Calculated properties

[DFT-r2SCAN] zinc-blende indium monophosphide in F-43m, No. 216, O_P–P_In complex, charge +3, C3v symmetry, further mode above the host's phonon bands: the highest of 3, largest on a P with 4 In as neighbours: harm. freq. = 357 cm-1
[DFT-r2SCAN] cubic diamond (carbon), Tc_C, N↑ − N↓ equivalent to 2 μB at q = +1 and 1 μB at q = 0 (remark: this method missed its lab check): ε(0/+) − E_v = 0.84 eV, donor ionization energy (0/+) = 3.52 eV
[B3LYP-D4/C-PCM] fifth intermediate in the aqueous cleavage of the Si-N bond of SiF2-NH in the ring SiF2NH(SiH2NH)2 (a cluster model of silicon nitride) by water (helped by H3PO4), 3 further explicit waters, etchant at 1 mol/L, associative path; at this point: adduct: d(Si–N) for the bond to the leaving group = 1.987 Å, d(Si–O) of the new bond = 1.627 Å, angle between the newly formed bond and the leaving-group bond = 92 deg
[LAK on r2SCAN geometries] amorphous gallium zinc oxide with an atomic Ga:Zn ratio of 5:1, Ga atom (bonded to 4 O; 2.12 Å from the defect) at an O vacancy (charge +2; the missing O was bonded to 3 Ga; nearest metals Ga at 2.1 Å, Ga at 2.6 Å, Ga at 2.7 Å, Ga at 2.9 Å and Ga at 3.8 Å) (remark: such values missed their lab check; a learned potential made the glass; includes a lasting rearrangement of the glass; the sign means little, as η is near 1): ⁷¹Ga C_Q = 49.7 MHz